Relaxed structures from a DFT study of the etch step (*Ge)2(*GeH)Si(OH) + H2O(g) → (*Ge)2Si(OH)2 + *GeH2 (H2O breaking the Si-Ge dimer bond) on Si0.5Ge0.5(100), with OH on each dimer's Si and H on its Ge, on alternate sides of the row

They can include metastable forms, forms that only their symmetry keeps from distorting, and reference structures, such as a clean host or a free molecule. Many lattices were held, and may come from another functional. Learned potentials proposed many of the starting structures, and made any amorphous part.

A slab (28 Ge, 26 H, 5 O and 28 Si atoms), relaxed in r2SCAN+rVV10 with the first 32 atoms held:
87
Lattice="11.0667 0 0 0 11.0667 0 0 0 25" pbc="T T F"
H 3.598 0.842 6.015
H 9.121 0.841 6.005
H 4.704 1.916 6.021
H 10.257 1.954 6.036
H 0.807 3.582 6.037
H 6.372 3.599 6.016
H 1.93 4.685 6.029
H 7.483 4.721 6.046
H 9.133 6.326 6.044
H 3.584 6.371 6
H 4.724 7.489 6.036
H 10.237 7.505 6.044
H 0.831 9.102 6.049
H 6.342 9.119 6.042
H 1.928 10.234 6.016
H 7.467 10.225 6.018
Ge 2.767 0 6.959
Ge 8.3 0 6.959
Si 0 2.767 6.959
Ge 5.533 2.767 6.959
Ge 2.767 5.533 6.959
Si 8.3 5.533 6.959
Si 0 8.3 6.959
Si 5.533 8.3 6.959
Si 1.383 1.383 8.343
Ge 6.917 1.383 8.343
Si 4.15 4.15 8.343
Ge 9.683 4.15 8.343
Si 1.383 6.917 8.343
Si 6.917 6.917 8.343
Ge 4.15 9.683 8.343
Ge 9.683 9.683 8.343
Si 2.721 2.81 9.674
Si 0.053 5.516 9.706
Ge 5.538 5.528 9.727
Ge 2.756 8.274 9.745
Si 8.256 8.301 9.689
Si 5.545 11.053 9.721
Ge 0.003 0.042 9.766
Ge 8.333 2.74 9.792
Ge 4.113 1.395 11
Ge 9.664 6.9 10.996
Si 1.368 4.13 11.135
Si 6.936 4.16 11.077
Si 1.403 9.697 11.068
Si 9.721 1.401 11.23
Ge 4.163 6.913 11.226
Ge 6.903 9.665 11.168
Ge 5.525 2.789 12.399
Si 8.279 5.54 12.374
Ge 11.051 8.328 12.384
Si 2.771 11.051 12.372
Si 0.043 2.766 12.576
Ge 2.732 5.485 12.629
Si 5.538 8.299 12.641
Ge 8.34 11.063 12.627
Si 1.452 1.289 13.822
Si 6.975 6.834 13.848
Si 4.085 9.757 13.843
Ge 6.83 1.421 13.939
Ge 9.643 4.228 13.869
Ge 1.295 6.98 13.947
Si 9.765 9.624 13.923
Ge 4.22 4.096 14.005
Si 5.005 0.421 15.126
Si 10.502 6.072 15.139
Ge 8.772 7.802 15.108
Ge 2.258 8.889 15.135
Si 0.486 10.607 15.088
Ge 3.262 2.159 15.154
Ge 7.776 3.312 15.159
Si 6.07 5.091 15.179
H 2.817 2.469 16.607
H 8.194 2.917 16.603
H 8.369 8.148 16.552
H 2.652 8.543 16.592
O 5.368 10.928 16.645
O 0.019 11.042 16.621
O 5.711 5.526 16.723
O 10.772 5.634 16.74
H 0.667 0.471 17.133
H 0.506 5.983 17.146
H 5.943 0.413 17.184
H 6.513 5.691 17.262
H 9.06 5.712 17.676
O 8.179 5.536 18.049
H 8.218 4.604 18.289

A slab (28 Ge, 26 H, 5 O and 28 Si atoms), relaxed in r2SCAN+rVV10 with the first 32 atoms held:
87
Lattice="11.0667 0 0 0 11.0667 0 0 0 25" pbc="T T F"
H 3.598 0.842 6.015
H 9.121 0.841 6.005
H 4.704 1.916 6.021
H 10.257 1.954 6.036
H 0.807 3.582 6.037
H 6.372 3.599 6.016
H 1.93 4.685 6.029
H 7.483 4.721 6.046
H 9.133 6.326 6.044
H 3.584 6.371 6
H 4.724 7.489 6.036
H 10.237 7.505 6.044
H 0.831 9.102 6.049
H 6.342 9.119 6.042
H 1.928 10.234 6.016
H 7.467 10.225 6.018
Ge 2.767 0 6.959
Ge 8.3 0 6.959
Si 0 2.767 6.959
Ge 5.533 2.767 6.959
Ge 2.767 5.533 6.959
Si 8.3 5.533 6.959
Si 0 8.3 6.959
Si 5.533 8.3 6.959
Si 1.383 1.383 8.343
Ge 6.917 1.383 8.343
Si 4.15 4.15 8.343
Ge 9.683 4.15 8.343
Si 1.383 6.917 8.343
Si 6.917 6.917 8.343
Ge 4.15 9.683 8.343
Ge 9.683 9.683 8.343
Si 2.724 2.808 9.673
Si 0.053 5.515 9.707
Ge 5.554 5.522 9.726
Ge 2.735 8.282 9.745
Si 8.253 8.304 9.693
Si 5.55 11.048 9.72
Ge 0.009 0.025 9.764
Ge 8.326 2.761 9.791
Ge 4.117 1.388 10.995
Ge 9.664 6.902 10.998
Si 1.368 4.126 11.131
Si 6.966 4.192 11.117
Si 1.37 9.67 11.109
Si 9.72 1.401 11.184
Ge 4.158 6.913 11.179
Ge 6.905 9.667 11.18
Ge 5.543 2.783 12.385
Si 8.328 5.579 12.443
Si 2.772 11.037 12.364
Si 0.032 2.737 12.539
Ge 11.008 8.285 12.455
Ge 8.366 0.024 12.605
Ge 2.744 5.504 12.59
Si 5.509 8.278 12.611
Si 1.444 1.275 13.797
Si 4.085 9.748 13.838
Ge 6.844 1.425 13.94
Ge 9.686 4.194 13.872
Si 6.952 6.87 13.871
Ge 4.231 4.108 13.96
Ge 1.328 6.963 13.963
Si 9.747 9.657 13.95
Si 5.01 0.419 15.111
Ge 3.283 2.149 15.087
Si 0.491 10.618 15.107
Ge 7.792 3.314 15.167
Si 6.082 5.079 15.163
Ge 8.065 8.523 15.206
Ge 2.266 8.889 15.15
Si 0.023 5.498 15.308
H 6.972 9.607 15.311
H 1.512 3.87 15.905
O 0.919 4.527 16.288
O 10.211 6.429 16.332
O 0.021 0.025 16.626
H 2.847 2.454 16.552
H 8.176 2.975 16.63
H 8.384 8.136 16.643
H 2.687 8.552 16.6
O 5.276 11.013 16.678
O 5.803 5.443 16.757
H 5.182 6.155 16.943
H 0.611 0.625 17.094
H 9.754 5.986 17.055
H 5.88 0.485 17.198

A slab (28 Ge, 26 H, 5 O and 28 Si atoms), relaxed in r2SCAN+rVV10 with the first 32 atoms held:
87
Lattice="11.0667 0 0 0 11.0667 0 0 0 25" pbc="T T F"
H 3.598 0.842 6.015
H 9.121 0.841 6.005
H 4.704 1.916 6.021
H 10.257 1.954 6.036
H 0.807 3.582 6.037
H 6.372 3.599 6.016
H 1.93 4.685 6.029
H 7.483 4.721 6.046
H 9.133 6.326 6.044
H 3.584 6.371 6
H 4.724 7.489 6.036
H 10.237 7.505 6.044
H 0.831 9.102 6.049
H 6.342 9.119 6.042
H 1.928 10.234 6.016
H 7.467 10.225 6.018
Ge 2.767 0 6.959
Ge 8.3 0 6.959
Si 0 2.767 6.959
Ge 5.533 2.767 6.959
Ge 2.767 5.533 6.959
Si 8.3 5.533 6.959
Si 0 8.3 6.959
Si 5.533 8.3 6.959
Si 1.383 1.383 8.343
Ge 6.917 1.383 8.343
Si 4.15 4.15 8.343
Ge 9.683 4.15 8.343
Si 1.383 6.917 8.343
Si 6.917 6.917 8.343
Ge 4.15 9.683 8.343
Ge 9.683 9.683 8.343
Si 2.721 2.812 9.674
Si 0.054 5.516 9.706
Ge 5.534 5.53 9.729
Ge 2.753 8.277 9.745
Si 8.258 8.3 9.688
Si 5.546 11.054 9.72
Ge 0.004 0.039 9.767
Ge 8.333 2.74 9.791
Ge 4.112 1.395 10.998
Ge 9.67 6.905 10.997
Si 1.369 4.13 11.137
Si 6.937 4.163 11.073
Si 1.399 9.694 11.074
Si 9.723 1.401 11.228
Ge 4.154 6.913 11.227
Ge 6.905 9.666 11.166
Ge 5.528 2.79 12.392
Si 8.288 5.537 12.367
Ge 11.059 8.317 12.399
Si 2.771 11.052 12.37
Si 0.041 2.766 12.576
Ge 2.721 5.491 12.638
Si 5.534 8.301 12.634
Ge 8.346 11.059 12.626
Si 1.453 1.289 13.821
Si 6.989 6.848 13.831
Si 4.084 9.758 13.841
Ge 6.832 1.42 13.932
Ge 9.663 4.247 13.867
Si 9.767 9.619 13.928
Ge 4.216 4.093 14
Ge 1.286 6.971 13.983
Si 5.009 0.419 15.121
Ge 7.804 3.299 15.147
Si 6.111 5.073 15.124
Ge 8.78 7.796 15.119
Ge 2.262 8.889 15.142
Si 0.488 10.61 15.091
Ge 3.266 2.155 15.155
Si 10.51 6.061 15.206
H 8.327 8.167 16.542
H 2.827 2.468 16.61
H 8.175 2.947 16.612
H 2.676 8.566 16.598
O 5.383 10.926 16.64
O 0.014 11.06 16.617
O 5.917 5.49 16.744
O 10.84 5.669 16.764
H 5.28 6.188 16.932
H 0.665 0.477 17.135
H 5.966 0.412 17.169
H 10.032 5.615 17.322
H 7.583 5.616 17.67
O 8.435 5.517 18.135
H 8.358 4.671 18.587

A slab (28 Ge, 26 H, 5 O and 28 Si atoms), relaxed in r2SCAN+rVV10 with the first 32 atoms held:
87
Lattice="11.0667 0 0 0 11.0667 0 0 0 25" pbc="T T F"
H 3.598 0.842 6.015
H 9.121 0.841 6.005
H 4.704 1.916 6.021
H 10.257 1.954 6.036
H 0.807 3.582 6.037
H 6.372 3.599 6.016
H 1.93 4.685 6.029
H 7.483 4.721 6.046
H 9.133 6.326 6.044
H 3.584 6.371 6
H 4.724 7.489 6.036
H 10.237 7.505 6.044
H 0.831 9.102 6.049
H 6.342 9.119 6.042
H 1.928 10.234 6.016
H 7.467 10.225 6.018
Ge 2.767 0 6.959
Ge 8.3 0 6.959
Si 0 2.767 6.959
Ge 5.533 2.767 6.959
Ge 2.767 5.533 6.959
Si 8.3 5.533 6.959
Si 0 8.3 6.959
Si 5.533 8.3 6.959
Si 1.383 1.383 8.343
Ge 6.917 1.383 8.343
Si 4.15 4.15 8.343
Ge 9.683 4.15 8.343
Si 1.383 6.917 8.343
Si 6.917 6.917 8.343
Ge 4.15 9.683 8.343
Ge 9.683 9.683 8.343
Si 2.723 2.81 9.674
Si 0.052 5.516 9.706
Ge 5.535 5.529 9.729
Ge 2.756 8.275 9.745
Si 8.256 8.301 9.688
Si 5.545 11.052 9.72
Ge 0.004 0.04 9.767
Ge 8.331 2.743 9.791
Ge 4.113 1.392 10.999
Ge 9.662 6.9 10.996
Si 1.371 4.131 11.134
Si 6.933 4.161 11.077
Si 1.405 9.696 11.07
Si 9.721 1.402 11.227
Ge 4.161 6.915 11.23
Ge 6.902 9.664 11.168
Ge 5.528 2.783 12.396
Si 8.272 5.546 12.375
Ge 11.057 8.319 12.384
Si 2.772 11.051 12.374
Si 0.044 2.767 12.571
Ge 2.732 5.484 12.633
Si 5.538 8.3 12.646
Ge 8.342 11.06 12.622
Si 1.452 1.292 13.82
Si 4.085 9.758 13.849
Ge 6.836 1.418 13.938
Ge 9.641 4.23 13.854
Si 6.967 6.832 13.862
Si 9.771 9.622 13.912
Ge 4.223 4.091 13.999
Ge 1.296 6.977 13.962
Si 5.008 0.424 15.129
Si 10.5 6.055 15.147
Ge 8.78 7.803 15.102
Ge 2.254 8.895 15.142
Si 0.48 10.614 15.084
Ge 3.262 2.161 15.154
Ge 7.788 3.307 15.154
Si 6.072 5.07 15.182
H 8.376 8.213 16.533
H 2.817 2.473 16.607
H 8.206 2.954 16.605
H 2.651 8.559 16.6
O 5.381 10.938 16.648
O 11.057 11.058 16.609
O 5.712 5.45 16.739
O 10.746 5.572 16.735
H 0.589 0.563 17.099
H 0.522 5.801 17.139
H 5.893 0.464 17.207
H 6.512 5.537 17.302
H 8.981 5.489 17.727
O 8.126 5.787 18.078
H 8.218 6.746 18.106

A slab (28 Ge, 26 H, 5 O and 28 Si atoms), relaxed in r2SCAN+rVV10 with the first 32 atoms held:
87
Lattice="11.0667 0 0 0 11.0667 0 0 0 25" pbc="T T F"
H 3.598 0.842 6.015
H 9.121 0.841 6.005
H 4.704 1.916 6.021
H 10.257 1.954 6.036
H 0.807 3.582 6.037
H 6.372 3.599 6.016
H 1.93 4.685 6.029
H 7.483 4.721 6.046
H 9.133 6.326 6.044
H 3.584 6.371 6
H 4.724 7.489 6.036
H 10.237 7.505 6.044
H 0.831 9.102 6.049
H 6.342 9.119 6.042
H 1.928 10.234 6.016
H 7.467 10.225 6.018
Ge 2.767 0 6.959
Ge 8.3 0 6.959
Si 0 2.767 6.959
Ge 5.533 2.767 6.959
Ge 2.767 5.533 6.959
Si 8.3 5.533 6.959
Si 0 8.3 6.959
Si 5.533 8.3 6.959
Si 1.383 1.383 8.343
Ge 6.917 1.383 8.343
Si 4.15 4.15 8.343
Ge 9.683 4.15 8.343
Si 1.383 6.917 8.343
Si 6.917 6.917 8.343
Ge 4.15 9.683 8.343
Ge 9.683 9.683 8.343
Si 2.716 2.81 9.673
Si 0.051 5.516 9.706
Ge 5.543 5.528 9.727
Ge 2.756 8.276 9.744
Si 8.256 8.298 9.69
Si 5.546 11.05 9.719
Ge 0 0.048 9.764
Ge 8.333 2.741 9.793
Ge 4.11 1.392 10.99
Ge 9.661 6.897 11
Si 1.358 4.127 11.137
Si 6.944 4.164 11.081
Si 1.402 9.705 11.06
Si 9.719 1.403 11.236
Ge 4.168 6.914 11.222
Ge 6.905 9.665 11.17
Ge 5.524 2.784 12.378
Si 8.293 5.532 12.395
Ge 11.045 8.342 12.369
Si 2.771 11.052 12.369
Ge 8.336 -0.001 12.632
Si 0.03 2.771 12.594
Ge 2.728 5.488 12.61
Si 5.543 8.296 12.643
Si 1.451 1.289 13.82
Si 4.089 9.757 13.841
Ge 6.826 1.439 13.929
Ge 9.636 4.224 13.926
Si 6.988 6.837 13.859
Ge 1.286 6.985 13.912
Si 9.763 9.621 13.924
Ge 4.216 4.091 13.975
Si 5.011 0.424 15.116
Ge 3.264 2.16 15.146
Ge 8.792 7.794 15.128
Ge 2.253 8.883 15.117
Si 0.482 10.612 15.086
Ge 7.761 3.296 15.215
Si 6.066 5.08 15.158
Si 10.54 6.074 15.167
H 2.822 2.482 16.6
H 8.132 2.826 16.631
H 8.372 8.179 16.559
H 2.655 8.519 16.573
O 5.386 10.933 16.635
O 0.009 11.052 16.615
O 5.689 5.559 16.716
O 10.99 5.726 16.74
H 5.033 6.261 16.777
H 0.801 6.035 16.983
H 0.578 0.607 17.08
H 5.941 0.437 17.176
O 8.367 5.241 17.566
H 7.589 5.799 17.683
H 9.149 5.772 17.755

A slab (28 Ge, 26 H, 5 O and 28 Si atoms), relaxed in r2SCAN+rVV10 with the first 32 atoms held:
87
Lattice="11.0667 0 0 0 11.0667 0 0 0 25" pbc="T T F"
H 3.598 0.842 6.015
H 9.121 0.841 6.005
H 4.704 1.916 6.021
H 10.257 1.954 6.036
H 0.807 3.582 6.037
H 6.372 3.599 6.016
H 1.93 4.685 6.029
H 7.483 4.721 6.046
H 9.133 6.326 6.044
H 3.584 6.371 6
H 4.724 7.489 6.036
H 10.237 7.505 6.044
H 0.831 9.102 6.049
H 6.342 9.119 6.042
H 1.928 10.234 6.016
H 7.467 10.225 6.018
Ge 2.767 0 6.959
Ge 8.3 0 6.959
Si 0 2.767 6.959
Ge 5.533 2.767 6.959
Ge 2.767 5.533 6.959
Si 8.3 5.533 6.959
Si 0 8.3 6.959
Si 5.533 8.3 6.959
Si 1.383 1.383 8.343
Ge 6.917 1.383 8.343
Si 4.15 4.15 8.343
Ge 9.683 4.15 8.343
Si 1.383 6.917 8.343
Si 6.917 6.917 8.343
Ge 4.15 9.683 8.343
Ge 9.683 9.683 8.343
Si 2.723 2.81 9.675
Si 0.056 5.512 9.706
Ge 5.552 5.522 9.726
Ge 2.736 8.282 9.747
Si 8.254 8.305 9.69
Si 5.546 11.051 9.719
Ge 0.01 0.023 9.763
Ge 8.327 2.759 9.792
Ge 4.114 1.389 10.997
Ge 9.666 6.902 10.991
Si 1.372 4.129 11.136
Si 6.956 4.185 11.114
Si 1.375 9.673 11.11
Si 9.728 1.403 11.186
Ge 4.154 6.906 11.186
Ge 6.903 9.669 11.171
Ge 5.539 2.777 12.393
Si 8.322 5.577 12.425
Ge 11.019 8.277 12.447
Si 2.771 11.042 12.371
Si 0.038 2.742 12.545
Ge 8.353 0.032 12.594
Ge 2.742 5.501 12.609
Si 5.501 8.29 12.606
Si 1.46 1.294 13.81
Si 6.937 6.861 13.846
Si 4.087 9.754 13.843
Ge 6.838 1.414 13.946
Ge 9.662 4.189 13.86
Si 9.764 9.677 13.915
Ge 4.225 4.091 13.976
Ge 1.312 6.957 13.984
Si 4.995 0.438 15.124
Ge 3.273 2.158 15.137
Ge 2.26 8.893 15.148
Si 0.498 10.634 15.096
Ge 7.787 3.302 15.166
Si 6.08 5.083 15.151
Ge 8.149 8.449 15.173
Si 0.048 5.411 15.304
H 7.096 9.487 15.616
O 1.052 4.234 15.878
H 8.645 7.906 16.528
O 0.02 0.038 16.614
H 2.902 2.409 16.621
H 8.188 2.977 16.626
H 9.862 6.808 16.598
H 2.667 8.578 16.606
O 5.261 0.103 16.727
H 1.55 4.459 16.671
O 5.766 5.649 16.681
O 10.44 6.037 16.662
H 5.905 10.477 16.916
H 0.466 0.806 16.984
H 5.666 4.99 17.373

A slab (28 Ge, 26 H, 5 O and 28 Si atoms), relaxed in r2SCAN+rVV10 with the first 32 atoms held:
87
Lattice="11.0667 0 0 0 11.0667 0 0 0 25" pbc="T T F"
H 3.598 0.842 6.015
H 9.121 0.841 6.005
H 4.704 1.916 6.021
H 10.257 1.954 6.036
H 0.807 3.582 6.037
H 6.372 3.599 6.016
H 1.93 4.685 6.029
H 7.483 4.721 6.046
H 9.133 6.326 6.044
H 3.584 6.371 6
H 4.724 7.489 6.036
H 10.237 7.505 6.044
H 0.831 9.102 6.049
H 6.342 9.119 6.042
H 1.928 10.234 6.016
H 7.467 10.225 6.018
Ge 2.767 0 6.959
Ge 8.3 0 6.959
Si 0 2.767 6.959
Ge 5.533 2.767 6.959
Ge 2.767 5.533 6.959
Si 8.3 5.533 6.959
Si 0 8.3 6.959
Si 5.533 8.3 6.959
Si 1.383 1.383 8.343
Ge 6.917 1.383 8.343
Si 4.15 4.15 8.343
Ge 9.683 4.15 8.343
Si 1.383 6.917 8.343
Si 6.917 6.917 8.343
Ge 4.15 9.683 8.343
Ge 9.683 9.683 8.343
Si 2.723 2.809 9.675
Si 0.056 5.511 9.706
Ge 5.554 5.522 9.726
Ge 2.736 8.282 9.747
Si 8.254 8.304 9.69
Si 5.546 11.05 9.718
Ge 0.009 0.025 9.763
Ge 8.326 2.76 9.792
Ge 4.113 1.386 10.996
Ge 9.663 6.898 10.991
Si 1.369 4.125 11.136
Si 6.957 4.184 11.116
Si 1.375 9.676 11.108
Si 9.727 1.405 11.187
Ge 4.156 6.907 11.183
Ge 6.903 9.668 11.171
Ge 5.539 2.774 12.39
Si 8.325 5.573 12.431
Ge 11.017 8.278 12.44
Si 2.768 11.043 12.374
Ge 8.351 0.036 12.595
Si 0.036 2.74 12.552
Ge 2.741 5.501 12.601
Si 5.504 8.288 12.605
Si 1.453 1.287 13.82
Si 6.928 6.848 13.849
Si 4.092 9.756 13.839
Ge 6.837 1.419 13.949
Ge 9.666 4.191 13.872
Si 9.761 9.676 13.912
Ge 4.21 4.078 13.966
Ge 1.315 6.96 13.97
Si 4.994 0.441 15.126
Ge 3.263 2.153 15.145
Si 6.047 5.063 15.148
Ge 2.269 8.888 15.14
Si 0.496 10.614 15.101
Ge 7.784 3.31 15.172
Ge 8.139 8.448 15.161
Si 0.057 5.425 15.303
H 7.085 9.491 15.595
O 1.062 4.255 15.881
H 8.624 7.919 16.529
H 2.898 2.413 16.625
H 8.177 2.983 16.633
H 1.633 4.502 16.618
O 10.444 6.075 16.649
H 9.94 6.895 16.571
H 2.67 8.563 16.598
O 0.002 11.042 16.626
O 5.263 0.099 16.727
O 5.571 5.487 16.682
H 5.969 10.537 16.913
H 0.617 0.508 17.141
H 6.268 5.617 17.332

A slab (28 Ge, 26 H, 5 O and 28 Si atoms), relaxed in r2SCAN+rVV10 with the first 32 atoms held:
87
Lattice="11.0667 0 0 0 11.0667 0 0 0 25" pbc="T T F"
H 3.598 0.842 6.015
H 9.121 0.841 6.005
H 4.704 1.916 6.021
H 10.257 1.954 6.036
H 0.807 3.582 6.037
H 6.372 3.599 6.016
H 1.93 4.685 6.029
H 7.483 4.721 6.046
H 9.133 6.326 6.044
H 3.584 6.371 6
H 4.724 7.489 6.036
H 10.237 7.505 6.044
H 0.831 9.102 6.049
H 6.342 9.119 6.042
H 1.928 10.234 6.016
H 7.467 10.225 6.018
Ge 2.767 0 6.959
Ge 8.3 0 6.959
Si 0 2.767 6.959
Ge 5.533 2.767 6.959
Ge 2.767 5.533 6.959
Si 8.3 5.533 6.959
Si 0 8.3 6.959
Si 5.533 8.3 6.959
Si 1.383 1.383 8.343
Ge 6.917 1.383 8.343
Si 4.15 4.15 8.343
Ge 9.683 4.15 8.343
Si 1.383 6.917 8.343
Si 6.917 6.917 8.343
Ge 4.15 9.683 8.343
Ge 9.683 9.683 8.343
Si 2.723 2.809 9.675
Si 0.056 5.511 9.706
Ge 5.555 5.52 9.725
Ge 2.736 8.282 9.747
Si 8.254 8.304 9.689
Si 5.546 11.051 9.719
Ge 0.008 0.026 9.765
Ge 8.327 2.758 9.792
Ge 4.114 1.39 10.997
Ge 9.664 6.9 10.991
Si 1.367 4.125 11.136
Si 6.958 4.183 11.115
Si 1.375 9.676 11.11
Si 9.726 1.405 11.191
Ge 4.155 6.905 11.181
Ge 6.905 9.67 11.171
Ge 5.54 2.777 12.393
Si 8.327 5.571 12.428
Ge 11.013 8.283 12.445
Si 2.769 11.045 12.373
Ge 8.35 0.036 12.6
Si 0.033 2.744 12.555
Ge 2.742 5.497 12.599
Si 5.504 8.289 12.6
Si 1.452 1.288 13.819
Si 6.938 6.858 13.839
Si 4.096 9.757 13.837
Ge 9.668 4.2 13.881
Si 9.759 9.679 13.923
Ge 6.838 1.423 13.953
Ge 4.218 4.088 13.969
Ge 1.319 6.963 13.963
Si 4.993 0.441 15.126
Ge 3.269 2.16 15.135
Si 6.058 5.098 15.144
Ge 2.277 8.881 15.135
Si 0.509 10.606 15.101
Ge 7.775 3.32 15.174
Ge 8.147 8.44 15.175
Si 0.077 5.439 15.309
H 7.089 9.471 15.624
O 1.231 4.411 15.884
H 8.646 7.89 16.526
H 2.9 2.405 16.621
H 8.17 2.984 16.633
H 9.68 6.618 16.596
H 2.672 8.559 16.596
O 0.039 11.032 16.637
O 5.254 0.101 16.73
H 0.99 3.914 16.673
O 5.722 5.692 16.656
O 10.423 6.005 16.668
H 5.89 10.467 16.915
H 0.743 0.21 17.246
H 5.227 5.117 17.249
